First-principles data

compound	space group	case	method	cubic anharmonicity of the forces at classical thermal amplitudes as a percentage of the harmonic term	4ph percentage of the scattering rate of heat-carrying modes	percentage of κ_lat carried by phonon coherences
PbMgF6	R-3	at 300 K	DFT (r2SCAN)	20	11	6
Na4Al3Si3O12	P-43n	at 300 K	DFT (r2SCAN)	15	12	14
Li2CdGeO4	Pmn21	at 600 K	DFT (r2SCAN)	26	12	13
Ca2Mo3O8	P-1	at 300 K	r2SCAN+U	17	4	4
Na2BeGeO4	P21/c	at 300 K	DFT (r2SCAN)	16	15	15
SrBiCuOSe2	P21/m	at 300 K	DFT (r2SCAN)	22	23	17
RhF3	R-3c	at 600 K	DFT (r2SCAN)	23	18	5
CuFeAlO4	P4122	at 600 K	r2SCAN+U	22	11	44